Simulation summary

Ge4HfLa2Pt3 [P-4m2, no. 115]; r2SCAN; calculated density 10.9 g/cm3; bulk modulus under hydrostatic loading 122 GPa
S6SnTe2 [C2/m, no. 12]; r2SCAN+rVV10; calculated density 4.29 g/cm3
Ca2InMnO5 [P21, no. 4]; r2SCAN+U; calculated density 4.85 g/cm3
Ni2In-type CaF2 [P63/mmc, no. 194]; r2SCAN (remark: elastically unstable); calculated density 3.60 g/cm3 [lab value: CaF2 (fluorite, Fm-3m): density = 3.179 g/cm³ (at STP)]
C12H12BrP [C2/m]; r2SCAN+rVV10; calculated density 1.57 g/cm3
GaO6Pd3 [Cmmm, no. 65]; r2SCAN; calculated density 7.28 g/cm3
CaCuSi2 [Cmcm, no. 63]; r2SCAN; calculated density 3.80 g/cm3
Ba2MgPt4Sb3 [P-4m2, no. 115]; r2SCAN; calculated density 10.1 g/cm3